## NiAs-type AlAs
r2SCAN+rVV10 results
E_form: -0.32 eV atom⁻¹
experimental value: AlAs (zincblende, F-43m): formation enthalpy -0.6027 eV/atom (300 K)